{"compound": "hydroxylated MgO(111) surface with 13.1 bridging OH groups per nm²", "system": "intact adsorbed ZrCl4, coverage 1.09 per nm²", "method": "r2SCAN on r2SCAN+rVV10 geometries", "adsorbate-induced vacuum level shift relative to the adsorbate-free surface [eV]": 3.92}
{"compound": "bilayer of GaSe-type In2SeTe (Se-In-In-Te from the bottom) sliding from AbbA BccB to AbbA CaaC stacking", "system": "sites lettered from the bottom, anions in capitals", "method": "HSE06-D3(BJ) on r2SCAN+rVV10 geometries", "remark": "not checked against measurements", "change in the electrostatic potential offset (upper vacuum plateau minus lower) [mV]": 13.5, "switchable 2D sheet polarization (half the size of the change in dipole per area normal to the plane) [pC/m]": 0.060}
{"compound": "α-cristobalite SiO2(101) with a single-silanol density of 4.9 nm⁻²", "system": "band of the Si-O stretch of OH bonded to Si (2 modes per cell) at the reacting site before the step O-Ru(EtCp)* + N2H4 → O-Ru(NHNH2)* + EtCpH (earlier: Ru(EtCp)(dmpd) binds at O-H and loses dmpd as Hdmpd; dmpd = 2,4-dimethylpentadienyl), 1.6 nm² cell", "method": "GGA-PBEsol", "remark": "such values missed their lab check in r2SCAN+rVV10; another conformer than in r2SCAN+rVV10", "harmonic freq. (intensity-weighted avg.) [cm⁻¹]": 900}
{"compound": "polar orthorhombic (Pca21) Hf0.5Zr0.5O2 with Al on 6.25% of the cation sites and Ta on 6.25% of the cation sites", "system": "(001) film at 0% biaxial strain, one quasi-random Hf14Zr14Al2Ta2O64 cell, uniform polarization reversal with the polar and spacer layers swapping roles", "method": "HSE06 on r2SCAN+rVV10 geometries", "remark": "not checked against measurements; may be too low, as this method's own top may lie elsewhere", "transition-state energy for polarization switching, relative to the initial polar state [meV per formula unit]": 30.7}
{"compound": "Re_5 on bare wz-ZnO(10-10)", "system": "lowest form found, unreacted with the surface", "method": "r2SCAN+rVV10", "remark": "this method missed its lab check; rests on an intact structure that is metastable against reacting with the surface", "energy gain per atom on clustering of isolated adatoms (positive if clustering is favourable) [eV]": 2.86, "adatom detachment energy (one atom, final state an isolated adatom) [eV]": 3.72, "excess energy per atom relative to the bulk metal [eV]": 2.94, "average binding energy per atom of the supported cluster, free-atom reference (positive = bound) [eV]": 5.02, "E_3 + E_2 − E_N (adsorbed clusters, N the total number of atoms) [eV]": 4.48}
{"compound": "gas-phase ligand exchange SiH3N(CH3)2 + SiH(CH3)3 → SiH4 + Si(CH3)3(N(CH3)2)", "method": "ωB97M-V//ωB97X-D3(BJ)", "remark": "not checked against measurements", "activation enthalpy ΔH‡ at 298 K for the singlet pathway from isolated reactants [kJ mol⁻¹]": 111.5}
{"compound": "Si dangling bond (backed by three O) with added O near the interface of SiO2 on Si0.75Ge0.25(110) strained to Si", "system": "4.3 Å into the amorphous SiO2 from interface 2", "method": "HISS", "remark": "one site in one model; shallow levels aren't counted; a lower structure may be missing", "thermodynamically stable charge state for all Fermi levels in the Si0.75Ge0.25 gap [e]": -1}
{"compound": "H/Ag(111) with 1.2 H atoms nm⁻² adsorbed on the originally clean surface", "system": "removal of one surface atom as AgH(g), 0.86 nm² cell", "method": "rev-vdW-DF2//r2SCAN+rVV10", "remark": "not checked against measurements; an upper bound", "ΔE_removal at the most favorable site found, with any ligands drawn from the surface [eV]": 3.05}
{"compound": "clean (110) surface of tungsten", "system": "band of the C-C stretch of CH bonded to two C and W (mixed with the bend of CH bonded to two C and W; the higher in wavenumber of 2 such; 2 modes per cell) at the reacting site after the step RuCp2 → Ru(C5H5)* + C5H5*, 1.1 nm² cell", "method": "r2SCAN+rVV10", "remark": "such values missed their lab check in r2SCAN+rVV10; the product may have lower forms", "harmonic freq. (intensity-weighted avg.) [cm⁻¹]": 1219, "ω_harm (D in place of H) [cm⁻¹]": 1176}
{"compound": "chlorinated monoclinic HfO2(-111) (2.3 terminal Cl nm⁻², 6.9 bridging Cl nm⁻²)", "system": "recoil ejection of HfCl from the surface, kick along the outward normal to the group HfCl as a whole, which has 5 Hf-O and 1 Hf-Cl bonds to the surface and whose Hf lies 2.30 Å below the highest atom, 1.31 nm² cell at 0 K", "method": "r²SCAN", "remark": "on a coarse k-mesh that may miss the band edges", "theoretical electronic band gap of the surface slab before the recoil impulse [eV]": 3.66}
{"compound": "Y/V co-doped tetragonal HfO2 (P42/nmc) with 6.25% Y and 6.25% V on the cation sites", "system": "stress-free, one quasi-random Hf28Y2V2O64 cell", "method": "r2SCAN+rVV10", "remark": "the tetragonal cell is distorted, and is tetragonal only on average", "mean q_B(Y) [e]": 2.27, "mean q_B(Hf) [e]": 2.74, "mean q_B(V) [e]": 2.33, "mean q_B(O) [e]": -1.34}
{"compound": "CO adsorbed on hydroxylated α-Al2O3(1-102), with 4.1 terminal OH and 4.1 bridging OH per nm²", "system": "coverage 0.82 per nm², intact", "method": "r2SCAN+rVV10", "Bader charge on the adsorbate (net, positive for electron loss) [e]": -0.05, "adsorption-induced vacuum level shift [eV]": -0.18}
{"compound": "CH2CH2I adsorbed on Ru(0001) precovered with 9.8 O per nm²", "system": "1.02 nm² cell", "method": "rev-vdW-DF2", "remark": "this method missed its lab check on clean surfaces", "formation energy relative to CH4(g), HI(g) and H2(g) [eV]": 0.89}
{"compound": "NiSi", "space_group": "Pnma", "system": "Hf on Si's site, rich limits set by the pure elements or spontaneous vacancies, ignoring other compounds", "method": "r²SCAN", "remark": "not checked against measurements", "Hf impurity formation energy in the Ni-rich limit, referenced to bulk Hf [eV]": -0.21, "Hf impurity formation energy in the Si-rich limit, referenced to bulk Hf [eV]": 0.74}
{"compound": "the gas-phase protolysis RhF6 + HN(CH3)2 → Rh(N(CH3)2)F5 + HF", "method": "transition-state theory with Eckart tunneling on ωB97M-V//ωB97X-D3(BJ)", "remark": "this method missed its lab check on rates; in ωB97M-V at 300 °C it's limited by collisions, so only an upper bound; needs a change of spin, so may be far slower; overstated, as the saddle lies below the reactants", "log₁₀ k_∞(100 °C) on the quartet PES (k_∞ in cm³ molecule⁻¹ s⁻¹)": -9.4, "log₁₀ k_∞(200 °C) on the quartet PES (k_∞ in cm³ molecule⁻¹ s⁻¹)": -9.4, "log₁₀ k_∞(300 °C) on the quartet PES (k_∞ in cm³ molecule⁻¹ s⁻¹)": -9.3, "log₁₀ k_∞(400 °C) on the quartet PES (k_∞ in cm³ molecule⁻¹ s⁻¹)": -9.3}
{"compound": "splitting of surface-bound N2H4 into 2 surface-bound NH2 fragments on the (111) face of rhodium already carrying 9.9 CO per square nanometer", "system": "1.01 nm² cell", "method": "r2SCAN+rVV10//rev-vdW-DF2", "remark": "the same calculation in rev-vdW-DF2 missed its lab check on clean surfaces' barriers; any barrier to entering the layer is left out; the slab's lower magnetic state isn't used", "apparent activation barrier, referenced to the gas-phase reactant [eV]": -1.01}
{"compound": "bare Pt(111)", "system": "surface Pt atom (bonded to 9 Pt, and to C of the adsorbate; 0.1 Å above the adsorbate-free surface's top heavy atom) beside the adsorbed product of the step OMe* → H2C=O* + H* (earlier: OMe is adsorbed alone), coverage 0.94 per nm²", "method": "RPBE ΔSCF on r2SCAN+rVV10 geometries", "remark": "the program warned about the relaxation's electronic state; the product may have lower forms", "Pt 4f7/2 binding energy (referenced to the Fermi level, calibrated to one measured line) [eV]": 71.38, "Pt 4f7/2 CLS relative to the substrate component [eV]": 0.32}
{"compound": "luzonite Ga3AlAs4", "space_group": "P-43m", "system": "interstitial C, an ordered alloy", "method": "DD-RSH-CAM", "remark": "a lower state may be missing; this method missed its lab check", "E(+/0) - E_VBM [eV]": 0.42, "E_CBM - E(+/0) [eV]": 1.47, "E(0/-) - E_VBM [eV]": 1.09, "E_CBM - E(0/-) [eV]": 0.80}
{"compound": "polar-oriented GaN with Si3N4 overlayers", "system": "N atom (bonded to 3 Ga at 1.81 to 1.89 Å; 2.7 Å from the defect's centre; 1.2 Å into the GaN from the interface at the N face (000-1) of GaN) at an N vacancy (charge +3; 3.3 Å into the GaN from the interface at the N face (000-1) of GaN) in a stack", "method": "HSE06 ΔSCF", "remark": "atoms' shifts narrowly missed their lab check; one small model of the interface", "N 1s core-level shift (CLS) from the mean binding energy inside the GaN in the absence of the defect [eV]": 0.75}
{"compound": "otherwise unpassivated Si(001)-(2×1)", "system": "reaction I* + H* → HI(g) (recombinative desorption) at facing atoms of two dimer rows (Ge-I and Ge-H), 2.36 nm² cell", "method": "RPBE//r2SCAN+rVV10", "remark": "r2SCAN+rVV10 missed its lab check on barriers; a state with two lone dangling bonds may have a lower, spin-polarized form; no saddle was found", "ΔE‡ [eV]": 1.20}
{"compound": "ordered Hf0.5Zr0.5O2", "space_group": "P21, #4", "system": "Rh at the Zr position (RhZr), an ordered alloy", "method": "G0W0@r2SCAN + r2SCAN relaxation energies", "remark": "less sure for a partly filled d or f shell; an unsure finite-size correction; the host's gap may be too narrow; not converged with the cell's size; not checked against measurements", "E(3-/5-) - E_VBM [eV]": 5.00}
{"compound": "amorphous multicomponent oxide with In, Ga and Zn cations in a mole ratio of 1:1:2", "system": "O atom (of a hydroxyl; neighbours Zn at 1.94 Å (which has 4 O), Zn at 2.07 Å (4 O), In at 2.30 Å (6 O); H at 0.985 Å; 0.99 Å from the defect) at an O vacancy holding two H (charge +2; as one H on metal and a hydroxyl; the missing O was bonded to 2 In and 2 Zn; nearest metals Zn at 1.9 Å, In at 2.2 Å, In at 2.5 Å, Zn at 2.6 Å and Ga at 3.3 Å)", "method": "r²SCAN", "remark": "not checked against measurements; a learned potential made the glass; without the cell's charged background, about 0.2 eV higher per unit of positive charge; with the core hole its sign may differ", "initial-state chemical shift of the O 1s binding energy from its mean in the defect-free film [eV]": 0.95, "O 1s binding energy shift in the initial-state approximation, relative to the same atom without the defect [eV]": 1.86}
{"compound": "palladium silicide", "space_group": "P-62m, #189", "system": "vacancy-mediated migration of Ca, on Pd's site, paired with a vacancy of Pd", "method": "optB86b-vdW on r2SCAN geometries", "remark": "the same calculation in r2SCAN missed its lab check", "activation energy for diffusion with a frozen-in vacancy concentration [eV]": 0.95}
{"compound": "near-interface H interstitial at Al2SiO5 on GaN(0001)", "system": "2.4 Å into the GaN from interface 2, the N face, (000-1), of GaN against Al2SiO5, bonded to 1 Ga + 1 N at charge +1, bonded to 2 Ga at charge -1", "method": "r²SCAN", "remark": "one site in one model; one charge is only metastable; the same calculation in HSE06 missed its lab check", "ε(+1/0) − E_VBM, GaN [eV]": 3.86, "ε(+1/-1) − E_VBM, GaN [eV]": 2.60}